DFT results

ordered Mg0.2Hg0.8Te [Cm], antimony dopant on a tellurium site (site 5 of 5), 1-in-15 replacement by r²SCAN+D3(BJ)+SOC (remark: doubtful: it includes the strain energy of another functional's geometry) => substitution energy E_sub 1.1 eV
Ac2O2BrCl [P4mm] by LAK (remark: doubtful: it includes the strain energy of another functional's geometry) => mixing energy relative to AcOBr and AcOCl in the P4/nmm structure 5.227 meV per atom
cubic antiperovskite Ba3SnO, bromine dopant on an oxygen site, 1-in-8 replacement by r²SCAN (remark: doubtful) => total spin magnetic moment of the cell 0.011 μ_B, maximum atom-resolved spin moment 0.001 μ_B
ScNbCo4 [F-43m], neutral Nb-on-Sc antisite, 24-atom cell, from the pure elements by r²SCAN (remark: doubtful: the cells may be in different spin or electronic states, so their differences needn't come from the stated change) => formation enthalpy -1.5 eV